Calculated properties

compound  system  method  remark  result
clean GaN(10-10) surface  one impact of a neutral 15 eV Ar atom, incident along the normal, aimed at a point 0.1 Å from the middle of the widest gap between the top atoms, on a line that passes 1.64 Å from N at the top and 1.73 Å from Ga 0.3 Å below the top, slab at 0 K, depths below the host's highest atom, negative above it  r2SCAN molecular dynamics  one trajectory, not a mean  projectile's kinetic energy 1.3 fs into the simulation 15.04 eV; projectile's kinetic energy 8.9 fs into the simulation 15.03 eV; projectile's kinetic energy 16.5 fs into the simulation 14.63 eV; projectile's kinetic energy 24.3 fs into the simulation 12.75 eV; projectile's kinetic energy 34.2 fs into the simulation 6.91 eV; projectile's kinetic energy 40 fs into the simulation 2.98 eV
Si(111)-H (one H per top Si atom) with F substituted for H at 5.2 nm⁻²  one impact of a neutral 50 eV Ar atom, θ = 0° from the surface normal, impact parameter b = 1.28 Å (F, height 1.6 Å) and 1.25 Å (Si, depth 0.1 Å), T_slab = 0 K, depth = 0 at the topmost host atom, negative above  r2SCAN molecular dynamics  one trajectory, not a mean  projectile's kinetic energy 0.8 fs into the simulation 50.01 eV; projectile's kinetic energy 5 fs into the simulation 49.91 eV; projectile's kinetic energy 9.2 fs into the simulation 48.90 eV; projectile's kinetic energy 13.4 fs into the simulation 44.45 eV; projectile's kinetic energy 17.8 fs into the simulation 38.99 eV; projectile's kinetic energy 22.5 fs into the simulation 37.70 eV
isolated h-BN monolayer  one impact of a neutral 25 eV Ar atom, normal incidence, aimed 0.1 Å from the highest B atom, on a line passing 0.10 Å from an B at the top and 1.38 Å from an N at the top, slab at 0 K, depths below the host's highest atom, negative above it  r2SCAN molecular dynamics  one trajectory, not a mean  projectile's kinetic energy 72.9 fs into the simulation 0.62 eV; projectile's kinetic energy 107.4 fs into the simulation 0.83 eV